| formula | space group | case | functional | remark | result | experimental value |
|---|---|---|---|---|---|---|
| NaLiZnTe2 | P3m1 | +3% biaxial strain in the (0001) plane | HSE06 | - | calculated minimum vertical band gap 1.575 eV; harmonic average of the effective mass of holes over crystal directions 0.435 m0; ΔE vs. the undeformed cell 10.25 meV/atom; mean in-plane stress (negative in compression) 1.858 GPa | - |
| Ca4PS2Cl | I4/mmm, tetragonal | - | OFR2 | - | harmonic average of the effective mass of holes over crystal directions 0.600 m0 | - |
| ordered Hg0.25Zn0.75S | Amm2, orthorhombic | Imm2 order | HSE06 | - | ΔE relative to the P-43m configuration 7.559 meV/atom | - |
| scandium antimonide | P4/mmm, tetragonal | - | r2SCAN | - | average DOS within approximately ±0.2 eV of the Fermi level 1.088 states/eV per atom; mean Fermi speed 3.158 10⁵ m/s | - |
| Al3Ga3P2As4 | P3m1 | - | r2SCAN | - | formation energy -0.57 eV per atom | - |
| GeBi2Se4 | R-3m, rhombohedral | -1.6% biaxial strain in the (0001) plane | PET-OMat-S (machine-learned potential) | - | cell volume per atom 26.2 A^3/atom | - |
| LiSbO2 | P21/m | - | MACE-MPA-0+D3(BJ) (machine-learned potential) | doubtful: it relaxed to a cell whose proportions differ from the given one's by over 8% | cell volume per atom 14.0 A^3/atom | - |
| ZrPd2O6 | P-31m, trigonal | - | MACE-MPA-0+D3(BJ) (machine-learned potential) | - | single-crystal elastic constant C44 106.0 GPa; Poisson's ratio from the Hill-averaged bulk and shear moduli 0.333; longitudinal sound speed in the polycrystalline material 6.746 km s⁻¹; shear sound speed (polycrystalline) 3.379 km s⁻¹; ΘD (elastic) 498.0 K | - |
| titanium orthosilicate | Cmmm, orthorhombic | on the lattice of GeSiO4 | GW (G₀W₀@HSE06) | - | calculated minimum vertical band gap 3.426 eV | - |
| VNi2Al | Fm-3m | - | LDA (VWN) | - | calculated bandgap energy 0.00 eV | band gap = 0 eV (Heusler, a metal, no gap) |
| MnIr3 | I4/mmm, tetragonal | spins up-up-down | HISS | - | calculated bandgap energy 0.00 eV | - |
| Zr5Se4 | I4/m, tetragonal | +2% uniaxial strain along [110] | PET-MAD-S 1.6 (machine-learned potential) | - | ΔE vs. the undeformed cell 3.019 meV/atom; tension-positive uniaxial stress 2.129 GPa | - |
| SrTa4O11 | P6322 | at 4 GPa | ωB97X | - | calculated minimum vertical band gap 10.41 eV | - |
| ordered HfS0.2SeTe0.8 | P3m1, trigonal | - | PET-MAD-S 1.6 (machine-learned potential) | doubtful: it includes the strain energy of another functional's geometry | formation energy -1.34 eV per atom | - |
| hafnium triselenide | Cmcm, orthorhombic | -0.5% biaxial strain in the (010) plane | HSE06+D3 | - | calculated minimum vertical band gap 1.210 eV; ΔE vs. the undeformed cell 0.565 meV/atom; mean in-plane stress (negative in compression) -0.713 GPa | - |
| Cd3Mg5Se4Te4 | R3m | - | HSE06 | - | calculated minimum vertical band gap 1.579 eV | - |
| VFe8 | I4/mmm, tetragonal | +1.5% biaxial strain in the (001) plane | TM | doubtful | magnetic moment per atom 1.80 μ_B/atom | - |
| TiPt2S2Se4 | P-3m1, trigonal | - | GFN1-xTB (tight binding) | doubtful: it relaxed to a cell whose proportions differ from the given one's by over 8%; without LO-TO splitting | highest optical phonon frequency at Γ 274 cm⁻¹ | - |
| Ru6Ag6CuNi3 | Fmm2, orthorhombic | - | r2SCAN | - | largest Cu–ligand distance in the first coordination shell 2.966 Å | - |
| ordered Sr0.5Ca0.5AgAs0.5P0.5 | P-3m1, trigonal | - | SevenNet-0 (machine-learned potential) | - | cell volume per atom 23.2 A^3/atom | - |
| Ba2FePbC6 | P4/mmm, tetragonal | - | PBEsol | - | cell volume per atom 15.8 A^3/atom | - |
| CuS2O7 | P-1, triclinic | at 3 GPa | HSE06 | - | maximum spin magnetic moment on a single atom 0.818 μ_B | - |
| BaHSeI | P63mc | - | SevenNet-0 (machine-learned potential) | - | single-crystal elastic constant C44 2.01 GPa; Poisson's ratio from the Hill-averaged bulk and shear moduli 0.407; longitudinal sound speed in the polycrystalline material 2.230 km s⁻¹; shear sound speed (polycrystalline) 0.883 km s⁻¹; ΘD (elastic) 89.23 K | - |
| Nb2TaAu2 | I4/mmm | - | PET-MAD-S 1.6 (machine-learned potential) | - | cell volume per atom 17.7 A^3/atom | - |